Computed values

NaBiTiSnO6 [R3], -1% uniaxial strain along [11-20] by SCAN => electron band mass 0.74 m_0
PbGe₅C₆ [P3m1, #156] by r2SCAN+D3(BJ) => electron band mass 0.40 m_0